* β-silicon nitride, rhodium-on-silicon substitution, charge -1, spin 1, about C1 symmetry, nucleus: Rh with 4 N at 1.91 to 2.05 Å, part of the defect and with the most spin: HSE06 (remark: transition-metal guests' couplings missed their lab check; the orbital term is left out, and may be large) A_iso(¹⁰³Rh) 37.1 MHz, anisotropic ¹⁰³Rh hyperfine constant b (A∥ = a + 2b) 17.7 MHz